Calculated properties

At the rev-vdW-DF2//r²SCAN+rVV10 level, the reaction OH(surface) + 1/2 Cl2(g) → Cl(surface) + 1/2 O2(g) + 1/2 H2(g) on α-quartz SiO2(10-10) with 7.6 vicinal silanols per nm², after replacing 2.3 OH per nm² by Cl (surface area of 1.31 nm² per cell) (remark: not checked against measurements) shows a mean energy of reaction for building up this coverage from zero of 2.02 eV.